Calculated properties

| Formula | Symmetry | Theory | Hole mass (in the ab plane) [m_e] | Hole mass (along c) [m_e] |
|---|---|---|---|---|
| tetragonal Mn₂GeSe₄ | I4̄2m | r²SCAN+rVV10 | 2.9 | 4.1 |